{"formula": "ZrAg2Cd", "sg": "Fm-3m, No. 225", "xc": "PET-OMAD-S (machine-learned potential)", "remark": "without LO-TO splitting", "ω_max(Γ) [cm⁻¹]": 170}
{"formula": "AuCu3-type ScIn3", "xc": "PBEsol", "remark": "without LO-TO splitting", "ω_max(Γ) [cm⁻¹]": 190}